crystal & space group & case & functional & energy of formation [eV/atom] \\
\hline
Mg11InSe8S4 & P1 & no spin & HSEsol & -1.4 \\
Pb5Zr12N8 & P-6m2 & - & r2SCAN meta-GGA & -1.3 \\
LiHTeO4 & Pc & - & r²SCAN+D4 & -1.3 \\
NdCo9Si4 & I4/mcm & - & r2SCAN meta-GGA & -0.4 \\
HgGeTeO6 & P312 & - & r²SCAN+rVV10 & -1.2 \\
In2Si2O5 & Fm-3m & - & r2SCAN meta-GGA & -2.3 \\
Na3TaSe4 & P-42_1c & - & r²SCAN+rVV10 & -1.2 \\
MgCd3Sb8Si2Br16 & P-3m1 & - & r²SCAN+rVV10 & -0.7 \\
Ca2LaMn2O7 & Cmc2_1 & - & r2SCAN meta-GGA & -2.9 \\
ordered W0.5Mo0.5Se2 & Pmma & - & r²SCAN+rVV10 & -0.7 \\
MgAl4As4Te & Cmc2_1 & - & r²SCAN+rVV10 & -0.7 \\
Mg4TeSe3 & P4/nmm & - & r²SCAN+rVV10 & -1.3 \\